Relaxed structures from a DFT study of C on Ga's site at the As core of the Frank partial of vacancy type in GaAs (F-43m)

They can include metastable forms and reference structures, such as a clean host or a free molecule. Learned potentials proposed many of the starting structures, and made any amorphous part.

The defect in the dipole's cell (As308CGa307, charge +1), relaxed in r2SCAN:
616
Lattice="21.3215 -21.2769 -1.8854 20.0624 21.2769 1.9412 0 0 16.0337" pbc="T T T"
As 23.963 -11.871 0.049
Ga 26.281 -11.037 0.027
As 26.287 -8.58 0.031
Ga 28.536 -7.618 0.006
As 33.074 -7.478 0.031
Ga 7.873 -6.625 0.045
As 21.706 -5.304 0.05
As 28.51 -5.21 0.02
Ga 24.008 -4.541 0.039
As 7.927 -4.152 0.034
Ga 30.557 -3.891 0.032
As 35.281 -3.748 0.049
Ga 10.291 -3.592 -0.027
Ga 3.355 -2.954 0.033
As 24.103 -2.107 0.035
Ga 29.55 -1.703 0.032
Ga 26.37 -1.227 0.019
As 3.498 -0.469 0.044
As 37.709 -0.361 0.048
As 19.104 -18.345 0.091
Ga 21.49 -17.577 0.094
As 21.578 -15.113 0.071
Ga 23.933 -14.334 0.059
Ga 16.943 -14.1 0.077
As 16.999 -11.633 0.07
Ga 19.342 -10.943 0.063
Ga 12.431 -10.397 0.078
As 19.376 -8.49 0.059
As 12.448 -7.939 0.09
Ga 21.698 -7.75 0.051
Ga 14.816 -7.381 0.064
Ga 35.275 -6.277 0.051
As 14.845 -4.944 0.069
Ga 17.177 -4.277 0.094
Ga 37.639 -2.858 0.055
As 17.219 -1.835 0.137
Ga 19.552 -1.163 0.08
Ga 12.726 -0.551 0.138
Ga 15.001 2.148 0.269
As 12.703 1.765 1.043
Ga 9.465 7.558 1.791
As 7.352 6.186 1.94
As 9.531 10.014 1.876
Ga 11.689 11.309 1.912
Ga 27.45 -14.285 2.034
As 27.467 -11.786 2.039
Ga 29.682 -10.629 2.013
As 29.758 -8.168 2.03
Ga 25.148 -7.765 2.039
Ga 31.896 -6.802 2.038
As 25.149 -5.314 2.04
Ga 27.41 -4.389 2.025
As 31.89 -4.289 2.038
As 4.51 -3.832 2.034
Ga 6.9 -3.155 2.038
Ga 34.056 -2.946 2.046
As 27.731 -1.958 2.028
Ga 23.005 -1.248 2.046
As 7.175 -0.64 2.026
As 34.063 -0.313 2.039
Ga 4.811 0.324 2.024
Ga 31.872 0.991 2.027
As 22.993 1.18 2.038
Ga 25.302 1.956 2.029
As 4.978 2.824 2.015
As 32.156 3.475 2.02
Ga 7.388 3.614 2.028
Ga 34.541 4.03 2.023
As 25.306 4.362 2.021
As 18.563 4.541 2.03
Ga 27.652 4.93 2.018
Ga 20.854 5.318 2.024
As 34.65 6.519 2.012
As 27.728 7.364 2.004
As 14.118 7.569 1.952
As 20.852 7.749 1.99
Ga 30.106 7.869 2.007
Ga 23.168 8.489 1.997
Ga 16.339 8.56 1.964
As 30.126 10.328 2
As 23.193 10.93 1.981
As 16.308 11.002 1.953
Ga 25.533 11.614 1.989
Ga 18.613 11.854 1.965
As 25.57 14.062 1.978
As 18.638 14.311 1.956
Ga 20.977 15.1 1.967
As 21.046 17.561 1.96
As 22.681 -18.405 2.102
Ga 17.936 -17.492 2.094
As 25.112 -15.144 2.066
As 18.06 -15.012 2.081
Ga 20.419 -14.274 2.077
As 20.474 -11.809 2.067
As 13.546 -11.332 2.071
Ga 22.81 -11.042 2.056
Ga 15.898 -10.715 2.074
As 22.838 -8.583 2.052
As 15.922 -8.263 2.076
As 8.963 -7.554 2.057
Ga 18.268 -7.618 2.064
Ga 11.312 -6.957 2.065
As 18.296 -5.178 2.068
As 11.331 -4.468 2.069
Ga 20.612 -4.454 2.059
Ga 13.736 -4.115 2.078
As 20.697 -2.017 2.058
As 13.703 -1.714 2.105
Ga 38.949 0.451 2.051
Ga 18.515 2.131 2.128
Ga 14 5.156 2.123
Ga 16.049 -1.012 2.159
As 16.174 1.441 2.343
As 11.568 4.728 2.504
As 13.144 1.582 3.548
As 10.846 6.86 3.662
Ga 12.898 8.244 3.9
As 12.897 10.678 3.922
As 15.15 14.233 3.943
As 17.503 17.591 3.948
As 19.969 20.874 3.949
Ga 26.269 -11.037 4.045
As 26.278 -8.579 4.046
As 12.449 -7.932 4.046
Ga 28.512 -7.586 4.026
As 33.078 -7.49 4.04
As 28.497 -5.188 4.037
Ga 24.015 -4.545 4.049
Ga 30.556 -3.889 4.041
As 35.281 -3.749 4.048
Ga 3.355 -2.958 4.028
Ga 29.55 -1.701 4.017
Ga 26.376 -1.231 4.044
As 3.503 -0.473 4.002
Ga 1.161 0.398 3.997
As 30.533 0.499 4.038
Ga 35.357 0.51 4.035
As 26.396 1.15 4.046
Ga 21.898 2.026 4.049
C 15.134 2.147 3.964
As 8.614 2.616 4.042
As 35.616 3.044 4.031
Ga 3.749 3.655 3.996
As 28.737 4.118 4.042
As 21.928 4.458 4.036
Ga 31.125 4.48 4.037
Ga 24.235 5.2 4.043
Ga 17.418 5.257 4.036
As 31.211 6.939 4.017
Ga 33.575 7.482 4.02
As 24.278 7.629 4
As 17.411 7.706 3.982
Ga 26.619 8.283 3.987
Ga 19.717 8.549 3.996
As 26.647 10.718 3.986
As 19.738 11.005 3.974
Ga 29.02 11.26 4.001
Ga 15.131 11.754 3.951
Ga 22.069 11.785 3.983
As 22.119 14.245 3.973
Ga 24.474 14.97 3.984
Ga 17.467 15.12 3.956
Ga 19.871 18.396 3.958
As 19.106 -18.345 4.102
Ga 21.493 -17.582 4.107
As 21.576 -15.117 4.085
Ga 23.931 -14.338 4.074
Ga 16.942 -14.106 4.083
As 23.956 -11.874 4.063
As 16.999 -11.639 4.076
Ga 19.343 -10.945 4.073
Ga 12.437 -10.389 4.06
As 19.377 -8.493 4.07
Ga 21.701 -7.754 4.06
Ga 14.814 -7.374 4.087
Ga 7.873 -6.611 4.061
Ga 35.276 -6.278 4.056
As 21.713 -5.308 4.061
As 14.843 -4.936 4.1
Ga 17.193 -4.338 4.075
As 7.929 -4.13 4.067
Ga 37.638 -2.857 4.062
As 24.11 -2.111 4.053
As 17.266 -1.916 4.059
Ga 19.578 -1.173 4.054
As 37.708 -0.359 4.053
Ga 8.259 0.129 4.144
As 19.604 1.258 4.091
As 15.171 4.185 4.064
Ga 10.302 -3.59 4.166
Ga 12.812 -0.752 4.186
Ga 11.118 3.139 4.281
As 10.412 -1.147 4.791
Ga 28.612 1.828 4.8
As 15.943 1.481 5.815
Ga 9.548 7.324 5.785
As 9.595 9.868 5.83
As 7.342 6.148 5.898
As 14.02 7.421 5.891
Ga 11.69 11.288 5.921
Ga 27.487 -14.308 6.047
As 27.484 -11.803 6.035
Ga 29.711 -10.671 5.956
As 29.771 -8.194 6.003
Ga 31.894 -6.799 6.036
Ga 27.41 -4.381 6.047
As 31.89 -4.284 6.046
As 4.475 -3.843 6.041
As 27.75 -1.954 6.048
Ga 16.18 -0.972 6.004
As 34.125 -0.344 6.048
Ga 4.673 0.343 6.027
Ga 31.934 0.869 6.038
Ga 25.23 1.915 6.046
Ga 18.36 2.129 6.001
As 4.966 2.825 5.993
As 32.153 3.411 6.029
Ga 7.395 3.604 6.008
Ga 34.526 4.02 6.034
As 25.348 4.344 6.029
Ga 27.677 5.065 6.025
Ga 20.825 5.302 6.038
As 34.648 6.51 6.026
As 27.713 7.462 6.012
As 20.861 7.738 5.997
Ga 30.109 7.887 6.015
Ga 16.251 8.484 5.973
Ga 23.176 8.489 6.001
As 30.133 10.342 6.008
As 16.283 10.95 5.955
As 23.195 10.929 5.989
Ga 25.541 11.598 5.996
Ga 18.591 11.829 5.971
As 25.575 14.054 5.99
As 18.627 14.294 5.961
Ga 20.969 15.091 5.971
As 21.044 17.555 5.962
As 22.695 -18.404 6.113
Ga 17.933 -17.491 6.102
As 25.133 -15.145 6.074
As 18.056 -15.01 6.091
Ga 20.415 -14.273 6.087
As 20.472 -11.808 6.079
As 13.535 -11.312 6.079
Ga 22.807 -11.039 6.068
Ga 15.897 -10.729 6.081
As 22.837 -8.581 6.066
As 15.924 -8.283 6.081
Ga 25.146 -7.76 6.052
As 8.974 -7.565 6.062
Ga 18.266 -7.623 6.078
Ga 11.357 -7.083 6.074
As 25.15 -5.31 6.055
As 18.292 -5.185 6.079
As 11.411 -4.65 6.075
Ga 20.607 -4.459 6.065
Ga 13.752 -4.035 6.112
Ga 6.842 -3.156 6.065
Ga 34.071 -2.962 6.053
As 20.667 -2.024 6.069
Ga 22.98 -1.259 6.055
As 6.939 -0.625 6.082
Ga 38.958 0.449 6.059
As 22.95 1.168 6.055
As 18.521 4.54 6.069
Ga 13.913 4.954 6.059
As 13.87 -1.593 6.188
As 12.088 3.383 6.456
As 10.389 -1.173 7.325
Ga 28.615 1.83 7.275
As 10.696 6.854 7.841
Ga 12.855 8.131 7.903
As 12.89 10.606 7.914
Ga 15.113 11.733 7.95
As 15.145 14.222 7.946
Ga 26.283 -11.038 8.045
Ga 28.537 -7.619 8.025
As 33.079 -7.487 8.039
As 28.51 -5.211 8.041
As 7.918 -4.162 8.049
Ga 10.28 -3.608 7.976
Ga 3.357 -2.952 8.046
Ga 26.37 -1.226 8.04
Ga 8.341 0.219 7.965
Ga 1.163 0.399 8.034
As 30.533 0.497 8.037
As 26.401 1.155 8.04
As 19.512 1.268 8.01
Ga 21.829 2.023 8.033
As 35.616 3.041 8.039
Ga 3.775 3.655 8.001
As 28.738 4.125 8.012
As 21.922 4.454 8.038
Ga 31.127 4.481 8.018
Ga 24.23 5.194 8.014
As 31.211 6.941 8.018
Ga 33.571 7.497 8.024
As 24.27 7.624 8.011
As 17.451 7.775 7.98
Ga 26.611 8.278 8.031
Ga 19.746 8.585 7.991
As 26.64 10.711 8.011
As 19.752 11.03 7.979
Ga 29.012 11.253 8.01
Ga 22.078 11.795 7.989
As 22.115 14.249 7.98
Ga 24.465 14.964 7.987
Ga 17.464 15.117 7.961
As 17.505 17.591 7.954
Ga 19.879 18.399 7.964
As 19.994 20.878 7.957
As 19.106 -18.345 8.107
Ga 21.492 -17.578 8.109
As 21.579 -15.113 8.09
Ga 23.935 -14.334 8.077
Ga 16.943 -14.1 8.095
As 23.965 -11.871 8.068
As 16.998 -11.634 8.09
Ga 19.342 -10.943 8.084
Ga 12.429 -10.396 8.094
As 26.288 -8.581 8.051
As 19.375 -8.491 8.082
As 12.445 -7.937 8.105
Ga 21.698 -7.75 8.071
Ga 14.816 -7.391 8.082
Ga 7.868 -6.633 8.061
Ga 35.277 -6.28 8.063
As 21.707 -5.304 8.072
As 14.849 -4.959 8.09
Ga 24.008 -4.541 8.059
Ga 17.179 -4.281 8.059
Ga 30.559 -3.894 8.055
As 35.283 -3.75 8.064
Ga 37.64 -2.859 8.071
As 24.103 -2.107 8.058
As 17.224 -1.842 8.056
Ga 29.552 -1.705 8.052
Ga 19.553 -1.162 8.074
Ga 12.692 -0.606 8.136
As 3.504 -0.467 8.057
As 37.71 -0.361 8.065
Ga 35.358 0.507 8.061
Ga 14.896 2.136 8.133
As 8.581 2.832 8.053
As 15.123 4.524 8.121
Ga 17.401 5.35 8.081
Ga 10.701 4.369 8.197
As 12.577 1.73 8.884
Ga 9.468 7.569 9.804
As 14.097 7.638 9.936
As 9.532 10.022 9.889
Ga 11.699 11.296 9.912
Ga 29.687 -10.628 10.031
As 29.76 -8.168 10.048
Ga 27.408 -4.39 10.045
As 4.509 -3.83 10.05
As 7.183 -0.646 10.042
Ga 4.816 0.321 10.038
Ga 31.873 0.989 10.047
As 22.959 1.186 10.046
As 16.234 1.321 10.024
Ga 25.277 1.955 10.044
As 4.968 2.823 10.029
As 32.156 3.474 10.038
Ga 7.369 3.616 10.041
Ga 34.541 4.029 10.04
As 25.301 4.362 10.038
Ga 27.647 4.929 10.034
Ga 20.83 5.309 10.041
As 7.355 6.189 9.955
As 34.649 6.518 10.03
As 27.725 7.363 10.02
As 20.848 7.745 10.008
Ga 30.104 7.867 10.023
Ga 23.164 8.484 10.012
Ga 16.34 8.577 9.978
As 30.124 10.326 10.016
As 23.19 10.927 9.998
As 16.31 11.016 9.964
Ga 25.53 11.61 10.005
Ga 18.615 11.864 9.979
As 25.565 14.058 9.995
As 18.64 14.318 9.97
Ga 20.98 15.105 9.982
As 21.048 17.565 9.975
As 22.678 -18.406 10.119
Ga 17.937 -17.492 10.111
As 25.114 -15.144 10.083
As 18.06 -15.011 10.098
Ga 20.419 -14.272 10.096
Ga 27.452 -14.284 10.051
As 20.474 -11.805 10.088
As 27.471 -11.785 10.057
As 13.544 -11.33 10.088
Ga 22.81 -11.04 10.074
Ga 15.897 -10.713 10.094
As 22.836 -8.581 10.073
As 15.92 -8.26 10.098
Ga 25.147 -7.764 10.058
As 8.959 -7.561 10.073
Ga 18.26 -7.597 10.078
Ga 11.306 -6.955 10.081
Ga 31.904 -6.816 10.055
As 25.147 -5.313 10.061
As 18.279 -5.151 10.072
As 11.318 -4.467 10.087
Ga 20.6 -4.443 10.073
As 31.896 -4.301 10.056
Ga 13.726 -4.115 10.092
Ga 6.898 -3.16 10.053
Ga 34.058 -2.951 10.063
As 20.677 -2.005 10.072
As 27.726 -1.958 10.05
As 13.705 -1.719 10.11
Ga 22.987 -1.242 10.06
Ga 16.078 -1.068 10.085
As 34.064 -0.316 10.057
Ga 38.951 0.451 10.068
Ga 18.504 2.096 10.058
As 18.542 4.523 10.059
Ga 13.987 5.25 10.152
As 11.566 4.744 10.581
As 12.743 1.497 11.402
As 10.845 6.885 11.682
Ga 12.898 8.268 11.919
As 12.897 10.697 11.939
Ga 28.514 -7.587 12.045
Ga 3.356 -2.957 12.046
Ga 29.55 -1.704 12.031
As 3.505 -0.473 12.017
Ga 1.163 0.397 12.013
Ga 15.042 2.109 12.012
As 35.617 3.043 12.048
Ga 3.744 3.656 12.013
As 31.209 6.939 12.034
Ga 33.573 7.484 12.036
As 24.274 7.625 12.017
As 17.443 7.779 12.002
Ga 26.614 8.28 12.003
Ga 19.739 8.59 12.013
As 26.643 10.714 12.003
As 19.751 11.035 11.991
Ga 29.017 11.255 12.017
Ga 15.134 11.762 11.967
Ga 22.079 11.8 12
As 15.151 14.239 11.959
As 22.123 14.256 11.989
Ga 24.476 14.973 12
Ga 17.469 15.125 11.972
As 17.505 17.594 11.964
Ga 19.874 18.398 11.974
As 19.972 20.876 11.964
As 19.107 -18.346 12.119
Ga 21.493 -17.582 12.125
As 21.577 -15.117 12.102
Ga 23.932 -14.338 12.091
Ga 16.942 -14.104 12.1
As 23.958 -11.874 12.08
As 16.998 -11.636 12.094
Ga 26.271 -11.038 12.062
Ga 19.339 -10.931 12.09
Ga 12.435 -10.385 12.077
As 26.28 -8.579 12.063
As 19.368 -8.473 12.087
As 12.445 -7.928 12.063
Ga 21.695 -7.745 12.077
As 33.083 -7.497 12.065
Ga 14.809 -7.362 12.107
Ga 7.861 -6.629 12.077
Ga 35.278 -6.28 12.076
As 21.7 -5.297 12.078
As 28.499 -5.189 12.054
As 14.834 -4.922 12.12
Ga 24.004 -4.538 12.066
Ga 17.182 -4.309 12.092
As 7.903 -4.154 12.083
Ga 30.559 -3.89 12.055
As 35.283 -3.75 12.067
Ga 37.64 -2.857 12.08
As 24.092 -2.103 12.07
As 17.238 -1.889 12.08
Ga 19.554 -1.16 12.071
Ga 26.363 -1.23 12.061
As 37.709 -0.36 12.07
As 30.525 0.501 12.053
Ga 35.358 0.509 12.053
As 26.372 1.152 12.065
As 19.541 1.27 12.096
Ga 21.845 2.023 12.06
As 8.555 2.62 12.068
As 28.734 4.117 12.057
As 15.179 4.495 12.1
As 21.918 4.456 12.05
Ga 31.123 4.479 12.053
Ga 24.225 5.196 12.057
Ga 17.437 5.351 12.059
Ga 10.269 -3.627 12.2
Ga 12.711 -0.781 12.171
Ga 8.249 0.12 12.17
Ga 11.029 3.079 12.291
Ga 28.597 1.827 12.81
As 10.358 -1.206 12.851
Ga 9.55 7.327 13.804
As 7.341 6.151 13.918
As 9.597 9.868 13.851
Ga 29.713 -10.673 13.976
As 29.772 -8.196 14.022
Ga 4.665 0.341 14.049
As 4.948 2.824 14.017
As 32.153 3.412 14.045
Ga 7.365 3.607 14.031
As 25.342 4.342 14.044
Ga 27.673 5.062 14.04
As 34.648 6.512 14.042
As 13.993 7.496 13.952
As 27.71 7.46 14.028
As 20.863 7.739 14.012
Ga 30.107 7.886 14.032
Ga 16.247 8.505 13.994
Ga 23.176 8.486 14.019
As 30.132 10.341 14.025
As 23.192 10.927 14.006
As 16.283 10.967 13.977
Ga 11.697 11.279 13.952
Ga 25.537 11.591 14.013
Ga 18.592 11.84 13.991
As 25.565 14.044 14.008
As 18.628 14.302 13.98
Ga 20.971 15.096 13.989
As 21.045 17.558 13.98
As 22.693 -18.405 14.133
Ga 17.933 -17.491 14.119
As 25.131 -15.145 14.093
As 18.057 -15.009 14.107
Ga 20.414 -14.271 14.101
Ga 27.486 -14.308 14.065
As 20.471 -11.805 14.091
As 27.484 -11.803 14.054
As 13.536 -11.31 14.095
Ga 22.806 -11.037 14.082
Ga 15.896 -10.723 14.098
As 22.835 -8.578 14.079
As 15.921 -8.275 14.097
Ga 25.144 -7.759 14.067
As 8.974 -7.565 14.08
Ga 18.258 -7.6 14.099
Ga 11.358 -7.082 14.096
Ga 31.895 -6.799 14.055
As 25.147 -5.308 14.067
As 18.273 -5.155 14.111
As 11.411 -4.651 14.105
Ga 20.594 -4.449 14.086
Ga 27.408 -4.381 14.06
As 31.891 -4.284 14.062
Ga 13.742 -3.996 14.128
As 4.472 -3.845 14.06
Ga 6.837 -3.16 14.084
Ga 34.071 -2.962 14.07
As 20.647 -2.012 14.09
As 27.746 -1.953 14.057
Ga 22.963 -1.252 14.075
Ga 16.205 -1.024 14.111
As 6.927 -0.63 14.104
As 34.122 -0.343 14.064
Ga 38.958 0.449 14.076
Ga 31.929 0.871 14.053
As 22.908 1.175 14.078
Ga 25.198 1.914 14.063
Ga 18.386 2.117 14.095
Ga 34.526 4.021 14.05
As 18.519 4.539 14.078
Ga 13.886 5.044 14.079
Ga 20.819 5.3 14.054
As 13.856 -1.547 14.187
As 16.059 1.375 14.163
As 12.121 3.375 14.433
Ga 28.607 1.83 15.284
As 10.403 -1.148 15.382
As 10.693 6.845 15.861
Ga 8.331 0.216 15.985
As 26.393 1.154 16.046
Ga 3.77 3.656 16.026
As 28.736 4.124 16.027
Ga 31.125 4.481 16.034
Ga 24.233 5.193 16.031
As 31.21 6.942 16.035
Ga 33.571 7.498 16.04
As 24.271 7.624 16.03
As 17.455 7.785 15.994
Ga 12.848 8.141 15.972
Ga 26.612 8.277 16.05
Ga 19.75 8.589 16.004
As 12.887 10.612 15.965
As 26.64 10.711 16.029
As 19.753 11.033 15.996
Ga 29.012 11.254 16.028
Ga 15.112 11.735 15.977
Ga 22.078 11.796 16.006
As 15.145 14.224 15.97
As 22.114 14.249 15.998
Ga 24.463 14.963 16.005
Ga 17.464 15.118 15.982
As 17.505 17.591 15.973
Ga 19.879 18.399 15.983
As 19.995 20.878 15.974
Ga 1.159 0.399 16.053
As 30.527 0.501 16.052
Ga 35.357 0.508 16.077
As 19.507 1.267 16.104
Ga 21.827 2.023 16.092
As 8.574 2.829 16.06
As 35.615 3.042 16.055
Ga 10.703 4.349 16.143
As 15.138 4.532 16.112
As 21.926 4.454 16.054
Ga 17.41 5.363 16.082
